We ran ωB97M-V/SMD//B3LYP-D4 on the fourth transition state in the aqueous cleavage of the Si-Si bond of SiF3-Si(SiH3)(GeH3)2 (a cluster model of SiGe) by HF2⁻ (3 further explicit waters, etchant at 1 mol/L, associative path; at this point: Si-O forms and H transfer) and found that its IAO charge on the central Si atom is 2.09 e, its IAO partial charge of the leaving silicon atom is -0.42 e and its Si-O Wiberg bond order (forming bond) is 0.04. We ran ωB97M-V/SMD//B3LYP-D4 on the second intermediate in the aqueous cleavage of the Si-H bond of Si(SiH3)2(OH)-H (a cluster model of silicon) by OH⁻ with N(CH3)4⁺ (3 further explicit waters, etchant at 1 mol/L, its parts already together, associative path; at this point: with the bond broken and a new group on the center) and found that its IAO charge on the central Si atom is 1.06 e and its IAO partial charge of the leaving hydrogen atom is -0.50 e. When the second intermediate in the cleavage of the Si–Ge bond of the SiGe cluster model SiH₂(GeH₃)-GeH₃ by HF₂⁻ in aqueous solution (6 further explicit waters, etchant at 1 mol/L, associative path; at this point: with the bond broken and a new group on the center) is calculated with ωB97M-V/SMD//B3LYP-D4, the IAO charge on the central Si atom is 0.93 e, the IAO partial charge of the leaving germanium atom is -0.39 e and the Wiberg bond index of the newly formed Si–F bond is 0.56.